{"formula": "amorphous In-Ga-Zn-O (In:Ga:Zn = 5:1:6)", "case": "O atom (bonded to 2 In and 2 Zn; to 1 In and 3 Zn without the defect; 2.50 Å from the defect) at an O vacancy (charge +2; the missing O was bonded to 1 In and 2 Zn; nearest metals In at 2.2 Å, Zn at 2.7 Å, Zn at 2.8 Å, Zn at 2.8 Å and Zn at 3.0 Å)", "xc": "r2SCAN meta-GGA", "remark": "such values missed their lab check; a learned potential made the glass; includes a lasting rearrangement of the glass", "quadrupole coupling C_Q of ¹⁷O [MHz]": -2.96, "field-gradient asymmetry η": 0.41}